Computed values

Q: What does DFT-HSE06 give for Mo_i in dizinc stannate (Zn2SnO4) [#91] (remark: a lower state may be missing; the guest may have taken a host atom's site; this method missed its lab check on levels)?
A: The FWHM at 300 K of the luminescence from hole capture by a centre of charge +3 is 0.67 eV.

Q: What does DFT-r2SCAN give for silicon at the Σ5 (310)[001] symmetric tilt grain boundary in bcc tantalum (interstitial site of lowest energy, 1 impurity atom per 1.04 nm²) (remark: this method missed its lab check)?
A: The solute binding energy relative to a substitutional site in bulk Ta, negative if bound is -1.17 eV.

Task: estimate the HSE06 ΔSCF result for an O atom (bonded to 1 Ge at 1.73 Å and 1 Hf at 2.00 Å with an angle of 171°; 3.7 Å from the defect's centre; 0.8 Å into the amorphous HfO2 from the interface) at a Ge dangling bond (backed by three Ge) (charge -1; 0.2 Å into the Ge from the interface) in a stack of HfO2-on-germanium system with (001) substrate orientation (remark: atoms' shifts narrowly missed their lab check; one small model of the interface).
Answer: O 1s binding energy shift relative to the average inside the defect-free amorphous HfO2 -0.51 eV

Task: estimate the DFT-r2SCAN result for a vacancy of Sn in rutile SnO2 [P42/mnm] (net spin 1 μB at charge -1 and 2 μB at charge -2, in a metastable form at charge -1) (remark: may be a broken-symmetry spin state; one charge is never the lowest (negative U); from an extrapolated curve; such barriers missed their lab check, and real ones can be far lower).
Answer: classical barrier to hole trapping by the defect in charge state -2, from configuration-coordinate curves 0.11 eV

Q: What does HSE06 on r2SCAN geometries give for lanthanum-doped cubic SrTiO3 (space group Pm-3m), 12.5% Sr-site substitution, 2.1×10²¹ cm⁻³ (regularly spaced neutral dopants, constrained to the pristine r2SCAN cell, no SO coupling) (remark: not checked against measurements)?
A: The theoretical intrinsic band gap of the host material is 3.307 eV.

Task: estimate the DFT (LDA) result for polar orthorhombic (Pca21) Hf0.5Zr0.5O2 with Sr on 3.12% of the cation sites and W on 3.12% of the cation sites (0 GPa, Hf15Zr15SrWO64 quasirandom supercell, single configuration, single domain, 1-axis on the long axis, 3-axis on the polarization vector as defined from cubic fluorite) (remark: not checked against measurements).
Answer: stiffness tensor element c44 87 GPa, stiffness tensor element c55 91 GPa and stiffness tensor element c66 130 GPa

Task: estimate the DFT-HSE06 result for the Nb_Zr-H_i complex in monoclinic zirconium(IV) oxide (charge +1, spin 1/2, about C1 symmetry, nucleus: O with 1 Nb at 2.15 Å and 3 Zr at 2.17 to 2.28 Å, 2.15 Å from the atom with the most spin).
Answer: ¹⁷O A-tensor eigenvalue of smallest magnitude 1.72 MHz, principal component of A(¹⁷O) with the second-largest magnitude 2.83 MHz, oxygen-17 hyperfine interaction tensor eigenvalue farthest from zero -6.89 MHz and core correction A1c to the ¹⁷O Fermi-contact hyperfine coupling 0.81 MHz

Task: estimate the HSE06 on r2SCAN geometries result for a Ga atom (bonded to 5 O; 3.75 Å from the defect) at interstitial H (charge +1; as a hydroxyl; nearest metals Ga at 2.3 Å, Zn at 2.3 Å, Ga at 2.4 Å, Ga at 2.5 Å and In at 2.8 Å) in amorphous In-Ga-Zn oxide (In:Ga:Zn = 1:4:1) (remark: such values missed their lab check; a learned potential made the glass).
Answer: ⁷¹Ga C_Q 13.6 MHz

Task: estimate the ωB97M-V/SMD//B3LYP-D4 result for the second transition state in the aqueous cleavage of the In-P bond of In(OH)2(H2O)-PH2 (a cluster model of InP) by H2SO4 (3 further explicit waters, etchant at 1 mol/L, its parts already together, a path on which the metal first binds the new group; at this point: In-O forms).
Answer: In-P WBO (bond to leaving group) 0.62, partial charge on the central In from IAO population analysis 1.50 e, IAO-derived partial atomic charge on the P being displaced 0.27 e and Wiberg bond index of the forming In–O bond 0.05

Q: What does r2SCAN+rVV10 with HSE06 band edges + a hydrogenic model with r2SCAN's band mass give for Cu_Pb in clausthalite (lead monoselenide) (growth conditions chosen to minimise the dopant's formation energy, chemical potentials of -0.16 eV (Cu) and -1.11 eV (Pb) referenced to the elements) (remark: not checked against measurements)?
A: The ΔEf(q = 0) with the Fermi energy at the VBM is 0.86 eV.

Q: What does DFT-PBEsol give for Pca21 La:HfO2 (12.5% La on the cation sublattice, 3.12% compensating V_O on the O sublattice, dopants filling adjacent (001) cation planes in sequence) (fully relaxed (zero stress), Hf28La4O62 supercell, single ferroelectric domain, Voigt axes 1 ∥ long lattice vector and 3 ∥ P counted from fluorite) (remark: not checked against measurements; the polar phase is strongly distorted)?
A: The piezoelectric coefficient d33 is -2.2 pm/V, the piezoelectric coefficient d31 is -0.1 pm/V, the piezoelectric coefficient d32 is -1.3 pm/V, the piezoelectric coefficient d15 is -0.1 pm/V, the piezoelectric coefficient d24 is 6.8 pm/V and the d33,f of a substrate-clamped film along the c axis is -2.70 pm/V.

Q: What does DD-r2SCAN give for the Zn_In-V_In complex in c-diindium trioxide (6-fold O-coordinated In site (mean distance 2.18 Å) and 6-fold O-coordinated In site (mean distance 2.19 Å), total magnetic moment 4 μB for q = +2 and 3 μB for q = +1) (remark: the same atoms are lower as another defect; the spin is unsure; the host itself traps this carrier about as well)?
A: The transition level ε(2+/+) measured from the VBM is 1.00 eV and the transition level ε(2+/+) measured down from the CBM is 2.52 eV.